crystal  symmetry  system  theory  remark  magnetic moment per atom [μB per atom]  experiment
anti-ThCr2Si2-type Er$_2$BiO$_2$  I4/mmm  at 12 GPa  DFT (PBEsol)  -  1.15  -
magnesioferrite (MgFe$_2$O$_4$)  -  -  DFT (PBE)  not the ground state  1.40  saturation moment per atom 0.157 μB (spinel, extrapolated to 0 K)
CoCu  P$\bar{6}$m2  -  DFT (PBEsol)  -  0.77  -
Na$_5$Mn$_2$Ni$_5$O$_{12}$  C2  -  PBE+U  -  0.62  -
Co3Pd  Imm2  spins alternating (100) planes  DFT-LDA  -  0.00  -
MnGaSe$_2$Br  P2/m  -  DFT (PBEsol)  not the ground state  0.95  -
L12 Fe$_3$Ga  Pm$\bar{3}$m  -  LDA (VWN)  -  1.69  -
CeAuSn  P6$_3$mc  -  r2SCAN meta-GGA  -  0.35  -
VWO$_5$  Pmn2$_1$  +2.4% biaxial strain in the (001) plane  DFT (PBEsol)  -  0.12  -
Sb2MnFeO6  R3  -  DFT (PBEsol)  not the ground state; doubtful  0.70  -
PbNiSn  I41/acd  -  DFT (PBE)  -  0.00  -
Ta3NbCr2N6  Pm  spins ferromagnetic  vdW-DF-C09  -  0.21  -
CaEuTi2O6  I-42m  -  HSE06 hybrid DFT  -  0.70  -
La$_2$CoNi$_7$Zn$_2$  P$\bar{6}$m2  -  DFT (PBE)  -  0.15  -
Sc$_2$CoSiN$_4$  P$\bar{6}$m2  -  DFT (PBE)  doubtful  0.18  -
Fe2Ni5  C2/m  +3% biaxial strain in the (001) plane  revPBE  -  1.21  -
Cs$_2$FeGaS$_4$  C2  +1.5% biaxial strain in the (001) plane  WC  -  0.00  -
LiV2O5  Pmmn  -  DFT-LDA  -  0.00  -
SrFe$_2$B$_2$O$_7$  R32  -  PBE+U  -  0.00  -
fcc Fe  Fm-3m  -  r2SCAN meta-GGA  -  2.81  Fe (fcc, Fm-3m): saturation moment per atom 2.5 μB (film, metastable fcc, epitaxial, high-spin, lattice constant 3.65 A)
FeCoAl2  Pmc21  -  DFT (PBE)  -  0.58  -
InCrO$_3$  Pna2$_1$  +1.6% biaxial strain in the (100) plane  DFT (PBE)  -  0.60  -
CoPd  Pm$\bar{3}$m  -  DFT (PBEsol)  -  1.13  CoPd (phase not stated): saturation moment per atom 1.16 μB
KCeHf₂O₆  #38  P = 15 GPa  DFT (PBEsol)  -  0.10  -